First-principles data

[HSE06] PaAsTe (#139): largest absolute integrated magnetization in any Pa atomic sphere = 0.81 μB
[HSE06] C30H22Cl2CuN2O12 (#2): largest absolute integrated magnetization in any Cu atomic sphere = 0.74 μB